Simulation summary

* Nb2 O6 Sr1 Ti2 (P4/mmm): r²SCANh ΔE<sub>f</sub> -2.9 eV atom⁻¹
* Ba1 S1 Se2 (P-42<sub>1</sub>m): HSE06 calculated energy gap 1.9 eV
* Co4 Fe3 Ga1 (P-4m2), double counting: fixed, bands: r2scan, kelvin: 600: r²SCAN+DMFT at 600 K with a fixed double counting relative change in resistivity for a tenfold reduction in the assumed scattering rate 6 %, DMFT power factor in the paramagnetic state at 600 K 0.0 μW/(cm K²), electronic contribution to the thermal conductivity of the paramagnetic phase at 600 K (DMFT) 15.0 W/(m K)
* Mg1 Te3 Zn2 (Imm2), temperature: 300: Boltzmann equation in the hybrid HSE06 direction-averaged lattice thermal conductivity κ<sub>lat</sub> at 300 K from the HSE06 phonon BTE 13.50 W/(m K), min. principal κ<sub>L</sub> (300 K, BTE, HSE06) 13.06 W/(m K), κ<sub>L</sub>,max/κ<sub>L</sub>,min at 300 K (HSE06, BTE) 1.09, average phonon broadening relative to mode frequency at 300 K from the BTE with the HSE06 hybrid functional 1.01 %, off-diagonal share of the lattice thermal conductivity at 300 K in an HSE06 BTE calculation 0.62 %
* Mg2RhAg (P4/mmm): r²SCAN ΔE<sub>f</sub> -0.4 eV atom⁻¹
* Ba5 Nb4 O15 (P-3m1): r²SCAN, harmonic min ω<sub>opt</sub>(Γ) (r2SCAN, < 0 if imaginary) 66 cm⁻¹, r2SCAN maximum zone-center phonon frequency without the nonanalytic correction 849 cm⁻¹, lowest cell-doubling phonon frequency (r2SCAN, negative if imaginary) 35 cm⁻¹, largest imaginary phonon frequency (r2SCAN, given as negative, 0 if none) 0 cm⁻¹, upper limit of the r2SCAN phonon spectrum 855 cm⁻¹, average phonon frequency ⟨ω⟩ calculated with r2SCAN 309 cm⁻¹
* Al3 N4 Y1 (Cm): r²SCANh, of the electrons alone, at long wavelengths optical birefringence 0.070, n 2.193
* La2TiO5 (Pnma): r²SCAN largest principal value of the lattice thermal conductivity tensor at 300 K calculated with the r²SCAN functional 4.35 W/(m K)
* Ir5 Mg1 Sc6 (Immm), (123) facet: r²SCAN work function φ 4.0 eV
* Ba3 Nb6 O26 Si4 (P31m), spin polarisation off: r²SCAN calculated energy gap 3.4 eV
* K2PdSe2 (Immm): phonons at Γ and the response to a field (r²SCAN+rVV10) total (electronic + ionic) dielectric constant passed to AMSET 9.0, effective polar optical phonon energy ħω_po 20 meV
* defect chalcopyrite HgIn2Te4 (I-4): r²SCAN+rVV10 shear modulus of elasticity 15 GPa, Young's modulus (Y) 38 GPa